Calculated properties

When the vacancy-carbon pair (V<sub>Sc</sub>–C<sub>i</sub>) in Al<sub>2</sub>Sc (space group Fd-3m) is calculated with r2SCAN + defect scattering theory (remark: not checked against measurements; a host atom left its site as it relaxed; only metastable, as the same atoms are lower as a pair), the dilute-limit defect resistivity per at.% is 56.4 μΩ cm per at.%. When one F atom on free-standing graphene with a single C vacancy whose 3 rim atoms are replaced by N is calculated with RPBE-D3(0) on r2SCAN+rVV10 geometries (remark: r2SCAN+rVV10 missed the one such barrier measured; the atom probably desorbs more easily than it passes; partly strain, at r2SCAN+rVV10's lattice constant), the through-sheet diffusion barrier measured from the landing position is 4.07 eV and the penetration barrier relative to the lowest-energy binding site is 4.07 eV. We ran a collision-limit estimate on CCSD(T)//PBE0-D3(BJ) on the gas-phase reaction In(allyl)Me2 → InMe2 + allyl (remark: not checked against measurements; the program warned about an electronic state) and found that its upper bound on log10(k∞/s⁻¹) at 300 °C is -0.4. When Cl adsorbed at the Ni termination of δ-Ni<sub>2</sub>Si(100) (b < a < c axis convention) in the presence of 5.7 pre-adsorbed I per nm² (surface cell area 1.05 nm²) is calculated with rev-vdW-DF2, the net QTAIM charge on the adsorbate is -0.61 e, the adsorption-induced work function shift Δφ is -0.15 eV and the highest adsorbate normal-mode frequency (harmonic approximation) is 247 cm^-1. We ran rev-vdW-DF2 on SiH<sub>3</sub>N(CH<sub>3</sub>)<sub>2</sub> on tetragonal WSi<sub>2</sub>(112), Si-terminated, precovered with CO (9.6 nm⁻²) (surface cell area 1.24 nm²) (remark: the surface itself rearranges; the layer rearranges into a lower form than its reference; an adsorbed state may be short-lived; the layer has a lower arrangement that the search missed; the search may have missed a lower arrangement of the layer; may include a further rebuilding of the surface; the layer is metastable) and found that its shortest H-Si distance (adsorbate H, surface Si) is 1.62 Å, its maximum C-N bond length within the adsorbate is 1.47 Å, its N–Si bond length in the adsorbate is 1.68 Å and its maximum Si-H bond length within the adsorbate is 1.68 Å. When Ga-doped tetragonal (P42/nmc) ZrO<sub>2</sub> with Ga on 6.25% of cation sites and compensating vacancies on 1.56% of O sites (on a (111) polar-phase template at -2% epitaxial strain, in its own energetically favored orientation, one Zr<sub>30</sub>Ga<sub>2</sub>O<sub>63</sub> quasirandom configuration) is calculated with HSE06 on r2SCAN+rVV10 geometries (remark: the same calculation in r2SCAN+rVV10 missed its lab check), the energy relative to the antipolar Pbca film is -34.4 meV per formula unit. When a free-standing 3.02 nm thick (0001) film of MoP (space group P-6m2) (19 atomic layers, both faces Mo-terminated, with 5.5 N atoms/nm² adsorbed in an ordered layer on the top face, 300 K, current along [11-20], by projection on atomic spheres) is calculated with r²SCAN, the surface-state fraction G<sub>SS</sub>/G of the ballistic conductance (states over 75% localised within 5 Å of the surface) is 11 %. We ran r2SCAN+rVV10 on rescaled r2SCAN geometries on nitrogen in an interstitial position in Re (rhenium) (space group P6<sub>3</sub>/mmc) (at 1 bar N<sub>2</sub>, assuming no compound formation) (remark: the same calculation in r2SCAN missed its lab check on heats of solution) and found that its log10 of the nitrogen solubility (atoms per host atom) at 100 °C is -5.5, its log10 of the nitrogen solubility (atoms per host atom) at 400 °C is -5.1 and its log10 of the nitrogen solubility (atoms per host atom) at 800 °C is -4.9. When gaseous AsCl2(OtBu) (name: (tert-butoxy)dichloroarsine) is calculated with binary-encounter-Bethe (BEB) theory on G0W0 levels//ωB97X-D3(BJ) (remark: not checked against measurements), the total ionization cross section at an incident electron energy of 100 eV is 22.8 Å², the total ionization cross section at an incident electron energy of 200 eV is 17.8 Å², the total ionization cross section at an incident electron energy of 500 eV is 10.4 Å² and the total ionization cross section at an incident electron energy of 1000 eV is 6.24 Å². We ran r2SCAN+rVV10 on the tetragonal SrTiO<sub>3</sub>(001) surface with SrO termination, bare to begin with, plus 2.5 adsorbed HBr per nm² (1.21 nm² surface cell) (remark: from a provisional projection) and found that its mean ICOHP in the starting surface of the strontium–oxygen back bonds that remain intact, surface Sr subsequently bonded to 1 added Br is -0.63 eV and its avg. ICOHP (Sr–O back bonds, intact), after modification, surface Sr bound to 1 added Br is -0.61 eV. When F on O's site next to N on O's site in alpha-Al2O3 (space group R-3c) (charge +1, spin 1/2, about C1 symmetry, nucleus: O with 4 Al at 1.85 to 2.02 Å, 2.64 Å from the atom with the most spin) is calculated with PBEsol on HSE06 geometries, the ¹⁷O isotropic hyperfine coupling constant is -10.4 MHz, the anisotropic ¹⁷O hyperfine coupling constant b (A∥ = a + 2b) is -8.44 MHz, the ¹⁷O quadrupole coupling constant is 2.32 MHz and the Voronoi atomic spin population ρ is 0.051 electrons. When hydrogen interstitial defect in a-Ga-Sn-O, Ga/Sn = 1/1 (E<sub>F</sub> − E<sub>CBM</sub> = 0, Δμ = 0 with respect to ½H<sub>2</sub>) is calculated with HSE (remark: a learned potential made the glass; not checked against measurements; some of its traps are shallow in r2SCAN, and may ionise in a larger cell), the formation energy standard deviation among defect sites, charge -1 is 0.40 eV.